scalar-relativistic r2SCAN run on isolated neutral Mg–Mn atom pair, lowest-lying state found, classical elastic scattering, repulsive part of the interaction, Mg initially at rest, vs. Mn lab kinetic energy (remark: not checked against measurements) finished: nuclear stopping cross section (at 326 eV) = 409 eV Å², nuclear stopping cross section (at 978 eV) = 683 eV Å², nuclear stopping cross section (at 3260 eV) = 1030 eV Å², nuclear stopping cross section (at 9781 eV) = 1410 eV Å²
DFT (r2SCAN) run on cubic Ta in Im-3m, no. 229, pure shear stress on the (110) plane in the [001] direction finished: true shear stress (at 1.4% shear strain) = 1.02 GPa, true shear stress (at 3.5% shear strain) = 2.58 GPa, true shear stress (at 7% shear strain) = 4.68 GPa, true shear stress (at 10.5% shear strain) = 6.01 GPa, true shear stress (at 14% shear strain) = 8.14 GPa